Task: estimate the HISS result for a pair made of an O vacancy and F at the O position (VO–FO) in monoclinic hafnium oxide (at O sites with 4 Hf neighbors (average 2.20 Å) and 3 Hf neighbors (average 2.08 Å), spin moment 1 μB in the +2 charge state and 0 μB in the +1 charge state, with the +2 charge state in a metastable structure) (remark: the pair isn't bound at some charges; the host also self-traps holes; such values missed their lab check).
Answer: vertical emission energy if radiative (hole capture at charge +1) 2.98 eV and vertical photoionization energy (hole release from charge +2) 5.10 eV